Computed values

- Ba4Ca5 (space group I4/mmm), Y substituting for Ba, 1 in 12: HSE06 hybrid DFT N(E) within ~0.4 eV of E_F 1.224 states/eV per atom
- Y₂MgBaO₅ (space group #71): DFT (PBEsol) wavenumber of the lowest-lying optical phonon at the Brillouin zone centre (negative if imaginary) 52.64 1/cm, mean clamped-ion dielectric constant 4.352, n_avg (long-wavelength limit, mean over directions) 2.086
- Au₂Ti (space group #139), Ti-site Rh, substitution level 1/9: r2SCAN meta-GGA (remark: doubtful: it includes the strain energy of another functional's geometry) energy of substitution 2.13 eV
- SnV₇ (space group #139): vdW-DF3-opt1 (remark: doubtful: it includes the strain energy of another functional's geometry) enthalpy of formation -0.02 eV atom⁻¹